First-principles data

Crystal & Symmetry & Theory & Magnetic moment per atom [μB per atom] \\
\hline
CuTh2N3 & Immm & r2SCAN & 0.00 \\
SrCaZnBiAs & Ima2 & HSE06 & 0.00 \\
graphite (C) & P63/mmc & r2SCAN+rVV10 & 0.00 \\
Li5CdO3 & C2/m & r2SCAN & 0.00 \\
SrIr2Al & R-3m & r2SCAN & 0.00 \\
CsAsI4 & Cmcm & PBE & 0.00 \\
LaRhSb & Pnma & r2SCAN+rVV10 & 0.00 \\
Cs3LiAg2Te3 & Pmmn & r2SCAN+rVV10 & 0.00 \\
Ir2PtBe4 & I4/mmm & r2SCAN+rVV10 & 0.00 \\
MgZnGeTe3 & P3m1 & r2SCAN+rVV10 & 0.00 \\
RbSbO3 & Pm-3m & HSE06 & 0.00 \\
chalcopyrite magnesium silicon arsenide & - & r2SCAN & 0.00 \\
Ca2SnGeTe4 & Cm & r2SCAN & 0.00 \\
LaAgPb & P63mc & r2SCAN & 0.00 \\
Ca2Pd3Si & R-3m & r2SCAN & 0.00 \\
Hf4CN3 & Cmmm & r2SCAN & 0.00 \\
layered perovskite Sr2MoO4 & I4/mmm & r2SCAN+rVV10 & 0.00 \\
MoBe2C2 & P63/mmc & r2SCAN & 0.00 \\
Li3In4Ge4 & P-43m & r2SCAN & 0.00 \\
Na2AgRe3O12 & C2/c & r2SCAN+rVV10 & 0.00 \\
CuZr3Te6 & P31m & r2SCAN & 0.00 \\
Sr3MoN4 & R3c & r2SCAN & 0.00 \\
Cs2MgCdCl6 & P-3m1 & r2SCAN+rVV10 & 0.00 \\
Li2SnBi & P4/mmm & r2SCAN+rVV10 & 0.00 \\